Calculated properties

transition-state theory on HSE06-D3(BJ)//r2SCAN+rVV10 run on otherwise clean Si0.5Ge0.5(001)-2×1, strained to the lattice of Si (−2.0%), reaction Si2H5* → SiH(SiH3)* + H* (decomposition of an adsorbed fragment; the group's H moves to a surface Si atom that is three or more bonds from its site, and its Si atom bonds to a surface Si atom that is bonded to its site) at the two atoms of one dimer (Si-Si2H5 and Si-H), 2.36 nm² cell (remark: r2SCAN+rVV10 missed its lab check on barriers; a lower path may exist; a spin crossing wasn't calculated; a structure isn't fully relaxed; one random arrangement of the alloy) finished: log10 of the rate coefficient for crossing the barrier, in s⁻¹, at 400 °C = 3.4, log10 of the rate coefficient for crossing the barrier, in s⁻¹, at 600 °C = 5.6, log10 of the rate coefficient for crossing the barrier, in s⁻¹, at 800 °C = 6.9, log10 of the rate coefficient for crossing the barrier, in s⁻¹, at 1000 °C = 7.9
transition-state theory on rev-vdW-DF2//r2SCAN+rVV10 run on 4H-SiC(0001) that is otherwise covered with H, reaction CH3* → CH2* + H* (decomposition of an adsorbed fragment; the group's H moves to a surface Si atom that is two bonds from its site) at two neighbouring top atoms (Si-CH3 and bare Si), 0.98 nm² cell (remark: r2SCAN+rVV10 missed its lab check on barriers) finished: log10 of the rate coefficient for crossing the barrier, in s⁻¹, at 1100 °C = 8.6, log10 of the rate coefficient for crossing the barrier, in s⁻¹, at 1350 °C = 9.3, log10 of the rate coefficient for crossing the barrier, in s⁻¹, at 1600 °C = 9.8
transition-state theory on HSE06-D3(BJ)//r2SCAN+rVV10 with a ωB97M-V cluster correction run on otherwise H-covered Si(001) with a (2×1) reconstruction, reaction SiH4(g) → SiH3* + H* (dissociative adsorption) at the two atoms of one dimer (bare Si and bare Si), 2.36 nm² cell (remark: r2SCAN+rVV10 missed its lab check on barriers) finished: log10[k(800 °C)/s⁻¹], starting from the adsorbed state = 10.4
transition-state theory on r2SCAN+rVV10 run on hydroxylated (0001) surface of hexagonal La2O3 with 10.0 OH groups per nm², reaction O-H* + Hf(NEtMe)4 → O-Hf(NEtMe)3* + HNEtMe (first ligand exchange), 1.20 nm² cell (remark: this method missed its lab check on barriers; crowded by its periodic images) finished: log10[k(100 °C)/s⁻¹], starting from the adsorbed state = 10.3, log10[k(200 °C)/s⁻¹], starting from the adsorbed state = 10.8, log10[k(300 °C)/s⁻¹], starting from the adsorbed state = 11.2, log10[k(400 °C)/s⁻¹], starting from the adsorbed state = 11.4